Q: What does PET-OMat-S (machine-learned potential) give for BeHg₃S₄ (P4̄3m, no. 215)?
A: The vL (polycrystal) is 3.646 km/s, the transverse sound velocity vt of the polycrystalline aggregate is 1.866 km/s and the Debye temperature derived from elastic moduli is 218.4 K.

Task: estimate the GGA-PBEsol result for CsCl-type IrGa.
Answer: vL (polycrystal) 4.494 km/s, transverse sound velocity vt of the polycrystalline aggregate 1.867 km/s and Debye temperature derived from elastic moduli 262.1 K

Task: estimate the GGA-PBEsol result for double perovskite Sr2AlTaO6 (Fm-3m).
Answer: vL (polycrystal) 7.054 km/s, transverse sound velocity vt of the polycrystalline aggregate 4.118 km/s and Debye temperature derived from elastic moduli 597.9 K

Q: What does GGA-PBEsol give for ZnCdOS (Cc, no. 9)?
A: The vL (polycrystal) is 4.799 km/s, the transverse sound velocity vt of the polycrystalline aggregate is 2.126 km/s and the Debye temperature derived from elastic moduli is 276.5 K.

Q: What does LDA give for Zn2PbGeP4 (I-4)?
A: The vL (polycrystal) is 5.141 km/s, the transverse sound velocity vt of the polycrystalline aggregate is 2.948 km/s and the Debye temperature derived from elastic moduli is 354.4 K.

Task: estimate the GGA-PBEsol result for MgZn₂CdTeSSe₂ (Pm, no. 6).
Answer: vL (polycrystal) 4.105 km/s, transverse sound velocity vt of the polycrystalline aggregate 2.037 km/s and Debye temperature derived from elastic moduli 232.2 K

Task: estimate the GGA-PBEsol result for SrAuZn2Sn (Imm2).
Answer: vL (polycrystal) 3.491 km/s, transverse sound velocity vt of the polycrystalline aggregate 1.782 km/s and Debye temperature derived from elastic moduli 212.8 K

Q: What does GGA-PBEsol give for Y₃LuB₄ (Cm, no. 8)?
A: The vL (polycrystal) is 4.935 km/s, the transverse sound velocity vt of the polycrystalline aggregate is 2.992 km/s and the Debye temperature derived from elastic moduli is 380.3 K.

Task: estimate the MACE-MPA-0 (machine-learned potential) result for Nb₂VMo (Fm3̄m, no. 225).
Answer: vL (polycrystal) 5.259 km/s, transverse sound velocity vt of the polycrystalline aggregate 1.913 km/s and Debye temperature derived from elastic moduli 254.0 K

Task: estimate the GGA-PBEsol result for Ir₆Zn₃Al₂Ga (Immm, no. 71).
Answer: vL (polycrystal) 5.134 km/s, transverse sound velocity vt of the polycrystalline aggregate 2.772 km/s and Debye temperature derived from elastic moduli 387.9 K

Q: What does PET-OMAD-S (machine-learned potential) give for TaW₂Mo (F4̄3m, no. 216)?
A: The vL (polycrystal) is 4.831 km/s, the transverse sound velocity vt of the polycrystalline aggregate is 2.416 km/s and the Debye temperature derived from elastic moduli is 320.2 K.

Q: What does PET-OMAD-S (machine-learned potential) give for Mg₃InN (Pm3̄m, no. 221)?
A: The vL (polycrystal) is 5.538 km/s, the transverse sound velocity vt of the polycrystalline aggregate is 3.207 km/s and the Debye temperature derived from elastic moduli is 415.2 K.